Calculated properties

gaseous SnH2(NH2)2⁻, doublet, anion of: diamidodihydridotin; ωB97X-D3(BJ) (remark: the ion is at best metastable); minimum center–ligand bond length r(Sn–H) 1.769 Å; longest Sn(center)–H(ligand) distance 1.852 Å; minimum center–ligand bond length r(Sn–N) 2.097 Å; longest Sn(center)–N(ligand) distance 2.199 Å; ∠H–Sn–H 98 deg; narrowest H–Sn–N angle 90 deg
gaseous SnH2(C2H4)⁻, doublet, in loosely held pieces, anion of: (ethylene)dihydridotin; ωB97X-D3(BJ); minimum internuclear distance r_min(Sn–H) 1.798 Å; minimum internuclear distance r_min(Sn–C) 4.441 Å
gaseous SnH(SiH3)⁺, doublet, rearranged, cation of: hydrido(silyl)tin; ωB97X-D3(BJ); minimum internuclear distance r_min(Sn–H) 2.244 Å; R_Sn–Si 2.915 Å